At the rev-vdW-DF2 level, RuBr<sub>3</sub> (ruthenium tribromide) [No. 193] (remark: has imaginary modes; open d shells are described poorly without a U) shows a nearest Br–Ru separation of 2.505 Å and a minimum Ru-Ru distance of 2.911 Å.